At the DFT-PBE level, a (111)-oriented Mo3Ni surface [Pm-3m] (film thickness 4.4 Å) (remark: doubtful: it includes the strain energy of another functional's geometry) shows a surface energy of 2.49 J/m2.
According to DFT-HSE06, neutral antisite Se on the S sublattice (site 2 of 3) in a sheet of SnSSe (27-atom supercell) has a calculated widest gap near the Fermi level of 1.718 eV and a calculated gap between filled and empty levels of 1.718 eV.
According to DFT-r2SCAN, Ba2SrHf2TiO9 [Cmmm] has a calculated band gap of 2.96 eV.
At the PBE+D3(BJ) level, a sheet of Bi2InSbS2Te4 [Pm] (1 layer) shows a cleavage energy of 0.41 J/m2.
At the SCAN level, SrCa3Si8 [C222] (remark: doubtful: it includes the strain energy of another functional's geometry) shows a formation energy of -0.36 eV/atom.
At the DFT-PBE level, LiZnNbO4 (lithium zinc niobate) [P4_122] (remark: doubtful: it includes the strain energy of another functional's geometry) shows a formation energy of -2.22 eV/atom.
According to DFT-r2SCAN, As substituting for Te (next to 3 Bi and 3 Sb) in a sheet of GeBiSbTe4 (25% As) (remark: doubtful) has a work function of 5.27 eV.
At the DFT-PBEsol level, ZrTiN2 [R-3m] shows a density of states within about 0.2 eV of the Fermi level of 0.405 states/eV per atom.
At the DFT-r2SCAN level, a substitutional As impurity at the O site (next to 3 W) in WVO4 [P-6m2] (1 of 16 replaced) (remark: doubtful: it includes the strain energy of another functional's geometry) shows a substitution energy of 4.77 eV.
At the rSCAN level, a substitutional Sb impurity at the Ge site in SnGe2SiO8 [C2] (1 of 4 replaced) shows a net spin moment of the cell of 1 μB and a largest spin moment on one atom of 0.235 μB.
According to DFT-r2SCAN, a substitutional Mo impurity at the Nb site in δ-NbNi3 (1 of 8 replaced) has a density of states within about 0.4 eV of the Fermi level of 0.642 states/eV per atom.
According to LAK, Fe3CoNi4B4 [Amm2] (remark: doubtful: it includes the strain energy of another functional's geometry) has an energy of mixing from FeNiB and CoNiB in the Fmmm structure of -15.98 meV/atom.